Computed values

According to GGA-PBEsol, Fe$_{4}$PtPdNi$_{2}$ intermetallic in Cmmm, #65 has a net magnetic moment μ of 1.60 μB per atom. According to rev-vdW-DF2, cinnabar (HgS) in P3221 has an effective mass of electrons of 0.76 mₑ. Experiment gives HgS (zinc blende, F-43m) an electron mass of 0.05 m_e. At the LDA level, NpSn$_{3}$ intermetallic in P4/mmm, #123 ((100) in-plane biaxial strain of +0.5%) shows a density of electronic states g(E) within roughly 0.4 eV on either side of the Fermi level of 1.815 states/eV per atom and a max. atomic spin moment m$_{s}$ of 3.605 μ_B. In experiments on unstrained NpSn3 (AuCu3 type, Pm-3m), the ordered moment is 0.3 μB (for Np, Mössbauer resonance). At the LDA+SOC level, cesium potassium calcium phosphide (CsKCa$_{2}$P$_{2}$) in P4mm, #99 shows a ΔH$_{f}$ of -0.86 eV atom⁻¹. According to SevenNet-l3i5 (machine-learned potential), TaFeNi$_{2}$ intermetallic in P4/mmm, #123 has a ΔH$_{f}$ of -0.23 eV atom⁻¹. At the EAM (force field) level, B2 AlPd in Pm$\bar{3}$m, #221 ((001) in-plane biaxial strain of -0.8%) shows a strain energy of -1.160 meV atom⁻¹ and a half-trace of the in-plane stress tensor (compression negative) of 1.308 GPa. According to GGA-PBEsol, tantalum tin telluride (Ta$_{2}$SnTe$_{4}$) in Imm2, #44 (lattice fixed to that of Ta$_{2}$SnSe$_{4}$) has a calculated VBM–CBM gap of 0.00 eV. At the HSE level, Sc4In3N7 in I4mm shows a mean atomic volume of 11.9 Å³ per atom. At the r²SCAN level, Mo$_{2}$Hf$_{3}$C$_{2}$N$_{3}$ in R3m, #160 shows a density of electronic states g(E) within roughly 0.2 eV on either side of the Fermi level of 0.400 states/eV per atom. At the r²SCAN level, H$_{4}$NiNBr$_{3}$ in P6$_{3}$, #173 shows a max. atomic spin moment m$_{s}$ of 1.520 μ_B. At the r²SCAN level, sodium cadmium gallium oxide (NaCd$_{2}$GaO$_{4}$) in I$\bar{4}$2m, #121 shows a ΔH$_{f}$ of -1.62 eV atom⁻¹. At the PET-MAD-S 1.6 (machine-learned potential) level, scandium silicide (ScSi$_{2}$) in Cmcm, #63 shows a G$_{VRH}$ of 79.66 GPa, a polycrystalline Young's modulus (Hill) of 184.0 GPa, a ν (Hill average) of 0.155, an isotropic aggregate V$_{P}$ of 7.694 km/s, an aggregate shear-wave velocity V$_{S}$ of 4.917 km/s and a Debye temperature Θ$_{D}$ from the average sound velocity of 625.8 K. According to optB88-vdW, barium palladium oxide (Ba$_{2}$Pd$_{3}$O$_{5}$) in Cmmm, #65 (at 15 GPa) has a density of electronic states g(E) within roughly 0.2 eV on either side of the Fermi level of 0.587 states/eV per atom. At the GGA-PBEsol level, nickel fluoride (NiF$_{3}$) in Pm$\bar{3}$m, #221 (remark: doubtful) shows a near-E$_{F}$ spin polarization of -68.45 % and a max. atomic spin moment m$_{s}$ of 0.406 μ_B. At the MACE-MPA-0 (machine-learned potential) level, ZrHfO$_{2}$Se$_{2}$ in Pmm2, #25 shows a lowest optical phonon frequency at Γ (imaginary shown as negative) of -29.89 cm-1. According to HSE, lutetium copper phosphide (LuCu$_{3}$P$_{2}$) in P$\bar{3}$m1, #164 has a calculated VBM–CBM gap of 0.00 eV.